{"formula": "As in place of one Co atom 0.1 Å below the Co/Si-terminated CoSi(100) surface", "xc": "BEEF-vdW on rescaled rev-vdW-DF2 geometries", "remark": "the same calculation in rev-vdW-DF2 missed its lab check on pure metals; the clean slab may be magnetic; metastable, as the impurity lies lower away from the site", "incorporation energy of As in place of Co (As supplied by gaseous AsH₃ minus 3/2 H₂, removed atom added to the ferromagnetic Co crystal) [eV]": -0.30}
{"formula": "Ta in place of one Al atom in the top plane of the Al-terminated γ-TiAl(110) surface", "case": "indices of the four-atom cell", "xc": "rev-vdW-DF2", "remark": "this method missed its lab check on pure metals", "ΔE_sub (Ta from Ta(s), Al to Al(s)) [eV]": 1.79, "energy of the impurity at this site relative to the same kind of site 5.5 Å deep (negative means more stable here) [eV]": 0.75}
{"formula": "Si-terminated TaSi₂(101̄2) with one Ta atom 1.2 Å below the surface replaced by Ag", "case": "off-site relaxation of Ag", "xc": "rev-vdW-DF2", "remark": "this method missed its lab check on pure metals", "ΔE_sub (Ag from Ag(s), Ta to Ta(s)) [eV]": 1.76, "energy of the impurity at this site relative to the same kind of site 4.2 Å deep (negative means more stable here) [eV]": -1.89}
{"formula": "N in place of one Ru atom 2.1 Å below the Ru(0001) surface", "case": "N relaxes off the site", "xc": "r²SCAN+rVV10 on rescaled rev-vdW-DF2 geometries", "remark": "the same calculation in rev-vdW-DF2 missed its lab check on pure metals", "E_subst for N replacing Ru, with μ(N) = E(NH₃, gas) − (3/2)E(H₂, gas) and μ(Ru) = E(solid Ru) per atom [eV]": 3.75, "energy of the impurity at this site relative to the same kind of site 4.2 Å deep (negative means more stable here) [eV]": -0.56}
{"formula": "Mo in place of one Al atom 1.1 Å below the Al-terminated Al3Ti(110) surface", "xc": "r²SCAN+rVV10 on rescaled rev-vdW-DF2 geometries", "remark": "the same calculation in rev-vdW-DF2 missed its lab check on pure metals", "ΔE_sub (Mo from Mo(s), Al to Al(s)) [eV]": 0.61, "energy of the impurity at this site relative to the same kind of site 4.0 Å deep (negative means more stable here) [eV]": -0.23}
{"formula": "substitutional O at the Ni site 0.5 Å below the Ni/Si-terminated NiSi(111) surface", "case": "cell edges b₀ < a₀ < c₀, O sits off the site in the optimized structure", "xc": "BEEF-vdW on rescaled rev-vdW-DF2 geometries", "remark": "the same calculation in rev-vdW-DF2 missed its lab check on pure metals", "substitutional incorporation energy of O from H₂O gas, with H₂ released and the displaced Ni placed in ferromagnetic solid Ni [eV]": 0.21}
{"formula": "N in place of one Ti atom 1.0 Å below the Si-terminated C49-TiSi2(021) surface", "case": "axes a < c < b, N relaxes off the site", "xc": "r²SCAN+rVV10 on rescaled rev-vdW-DF2 geometries", "remark": "the same calculation in rev-vdW-DF2 missed its lab check on pure metals; the real surface would probably be partly covered by its own adatoms; metastable, as a structure with a displaced host atom lies lower", "E_subst for N replacing Ti, with μ(N) = E(NH₃, gas) − (3/2)E(H₂, gas) and μ(Ti) = E(solid Ti) per atom [eV]": 2.70, "energy of the impurity at this site relative to the same kind of site 4.5 Å deep (negative means more stable here) [eV]": -1.31}
{"formula": "W_Mo defect 3.1 Å beneath the Si-terminated surface of tetragonal MoSi₂(112)", "xc": "rev-vdW-DF2", "remark": "this method missed its lab check on pure metals", "ΔE_sub (W from W(s), Mo to Mo(s)) [eV]": 0.47, "energy of the impurity at this site relative to the same kind of site 5.0 Å deep (negative means more stable here) [eV]": 0.01}
{"formula": "Ag_Rh substitutional defect 3.3 Å beneath the Si-terminated MnP-type RhSi(011) surface", "case": "lattice constants ordered b < a < c", "xc": "RPBE on rescaled rev-vdW-DF2 geometries", "remark": "the same calculation in rev-vdW-DF2 missed its lab check on pure metals", "ΔE_sub (Ag from Ag(s), Rh to Rh(s)) [eV]": 2.13}
{"formula": "O_W defect 5.1 Å beneath the Si-terminated surface of tetragonal WSi₂(112)", "case": "off-site relaxation of O", "xc": "rev-vdW-DF2", "remark": "this method missed its lab check on pure metals", "formation energy of substitutional O on the W site relative to H₂O(g) − H₂(g) and W(s) [eV]": 3.07}
{"formula": "substitutional Ge at a site 3.7 Å below the Rh(100) surface", "xc": "BEEF-vdW on rescaled rev-vdW-DF2 geometries", "remark": "the same calculation in rev-vdW-DF2 missed its lab check on pure metals", "ΔE_sub (Ge from Ge(s), Rh to Rh(s)) [eV]": -0.61}
{"formula": "Ir at an Ta site in a-Ta₇₅Si₂₅", "case": "site-averaged", "xc": "r²SCAN", "remark": "not checked against measurements; a learned potential made the glass", "E_sub (vs. bulk Ir and bulk Ta) [eV]": -1.19}